Calculated properties

We ran r2SCAN on Zr2Pd3Au4 in C2/m and found that its density of states at the Fermi level is 0.34 per eV per atom.
We ran r2SCAN on Mn4Cr3Se8 in R-3m and found that its density of states at the Fermi level is 0.32 per eV per atom.
We ran r2SCAN on CuAu8Zn2 in C2/m and found that its density of states at the Fermi level is 0.26 per eV per atom.
We ran r2SCAN on ordered Ba0.8Sr0.2Mg in P4/mmm and found that its density of states at the Fermi level is 0.77 per eV per atom.
When Sr2PdSi3 in P6/mmm is calculated with r2SCAN, the density of states at the Fermi level is 0.33 per eV per atom.
We ran r2SCAN on CaPt4Si2 in P42/mnm and found that its density of states at the Fermi level is 0.43 per eV per atom.
When Y8RhIn3 in P63mc is calculated with r2SCAN, the density of states at the Fermi level is 0.12 per eV per atom.
When La2RhGe in P21/m is calculated with r2SCAN, the density of states at the Fermi level is 0.59 per eV per atom.